Simulation summary

| Compound | Space group | Case | Method | Remark | Result | experimental value |
|---|---|---|---|---|---|---|
| NbPd | P4/nmm, tetragonal | - | HISS | - | frequency of the lowest Γ-point optical mode (negative values denote imaginary frequencies) 148.1 cm-1 | - |
| IrKO2 | P-3m1, trigonal | - | Hartree-Fock+SOC | - | polycrystalline shear modulus in the Voigt-Reuss-Hill approximation 61.71 GPa; isotropic Young's modulus in the Voigt–Reuss–Hill (VRH) scheme 159.9 GPa; C11 293.8 GPa; C12 93.82 GPa; C13 38.00 GPa | - |
| BiLaO6PbZr | R3, rhombohedral | - | r2SCAN | - | average electron effective mass 0.94 m0 | - |
| Al12Cu2LaSr | I4/mmm, tetragonal | - | GAM | doubtful: it includes the strain energy of another functional's geometry | E_form 0.2 eV atom⁻¹ | - |
| ScNb2O6 | P-1 | - | r2SCAN | - | density of states within about 0.4 eV of the Fermi energy 0.387 states/eV per atom; ΔE vs. P21/c order 8.076 meV per atom | - |
| NbIr2 | Fd-3m | - | HSE12 | - | computed band gap 0.0 eV | - |
| La2Pt4InPb3 | P-4m2 | - | AM05 | - | density of states within about 0.2 eV of the Fermi energy 0.591 states/eV per atom | - |
| Ge2Nb2O7 | C2/m, monoclinic | - | HSE06 | - | average volume per atom 16 A^3/atom | - |
| AlPd2Pt | Fmmm, orthorhombic | +1% uniaxial strain along [100] | r2SCAN | - | distance from palladium to the furthest atom in its first coordination sphere 3.061 Å; average strain perpendicular to the loading direction -0.464 % | - |
| Ni2SSe | P-4m2, tetragonal | on the lattice of Pt2SSe | PBEsol | - | density of states within about 0.2 eV of the Fermi energy 0.968 states/eV per atom; average Fermi velocity 1.438 10⁵ m/s; DOS spin polarization near E_F -14.79 % | - |
| vanadium(III) oxide chloride | - | isolated sheet | HSE06 | - | computed band gap 2.5 eV | - |
| LaMnOTe2 | C2/m, monoclinic | - | r2SCAN | - | density of states within about 0.2 eV of the Fermi energy 0.215 states/eV per atom; DOS spin polarization near E_F 71.52 %; largest on-site spin moment 4.290 μB | - |
| Ag8In5Ni | Amm2, orthorhombic | - | r2SCAN | - | average volume per atom 19 A^3/atom | - |
| Cu3F3O3Te | R3, rhombohedral | - | PBEsol | - | average volume per atom 12 A^3/atom | - |
| Al6MgSc | P4/mmm, tetragonal | -0.5% biaxial strain in the (001) plane | r2SCAN | - | average volume per atom 17 A^3/atom | - |
| Br6CrCs2 | Fm-3m, cubic | +2% uniaxial strain along [110] | r2SCAN | - | density ρ 4.268 g/cm^3; mean nearest-neighbor separation 2.786 Å; shortest bond length from Cr to its first coordination sphere 2.495 Å; distance from chromium to the furthest atom in its first coordination sphere 2.505 Å; average strain perpendicular to the loading direction -0.675 % | - |
| AlPt5 | P4/mmm, tetragonal | - | r2SCAN | without LO-TO splitting | ω_max(Γ) 351 cm-1 | - |
| Co2Cr2Nb3V | Pmm2, orthorhombic | - | PET-OMat-S (machine-learned potential) | - | average volume per atom 14 A^3/atom | - |
| FLaNb2NiO7 | P4/mmm, tetragonal | - | PBEsol | - | E_form -2.5 eV atom⁻¹ | - |
| K2Nb2O7Sr | I4/mmm, tetragonal | - | PBEsol | - | C13 44.64 GPa; C33 136.6 GPa; C44 33.29 GPa; Poisson's ratio from the Hill-averaged bulk and shear moduli 0.263; polycrystalline longitudinal elastic wave velocity v_l 6.330 km s⁻¹; polycrystalline transverse sound velocity 3.587 km s⁻¹ | - |
| Ag7Cr | I4/mmm, tetragonal | - | r2SCAN | not the ground state | total magnetic moment per atom 0.0 μB/atom | - |
| Fe4SiTi3 | Im-3m, cubic | - | r2SCAN | - | average volume per atom 12 A^3/atom | - |
| high-pressure clinoenstatite (magnesium metasilicate) | - | - | revTPSS | - | computed band gap 4.8 eV | MgSiO3 (enstatite, Pbca): band gap 8.8 eV (300 K, normal-incidence specular reflectance) |
| cadmium silicon phosphide chalcopyrite | - | -1.5% biaxial strain in the (001) plane | HSE06 | - | ε_⊥ (normal to the (001) plane) 1.758 % | - |